| compound | system | functional | remark | defect formation energy, q = -1 [eV] |
|---|---|---|---|---|
| single F-for-O substitution in an amorphous oxide with cation composition In:Ga:Zn = 2:1:3 | at an O site originally bonded to Zn at 1.98 Å, Zn at 2.02 Å, In at 2.07 Å, In at 2.23 Å, Fermi level at the conduction band minimum, against ½F2 and ½O2 | hybrid DFT (HSE06) | a learned potential made the glass; not checked against measurements; one site in one model; includes a lasting rearrangement of the glass | 1.88 |